Calculated properties

Crystal & Symmetry & Method & Remark & ΔH$_{mix}$ relative to CdHg$_2$ZnTe$_4$ (Cm) and CdHg$_2$ZnS$_4$ (Cm) [meV atom⁻¹] \\
\hline
CdHg$_2$ZnTeS$_3$ & Cm & rMS-RPBEl & doubtful: it includes the strain energy of another functional's geometry & 57.65 \\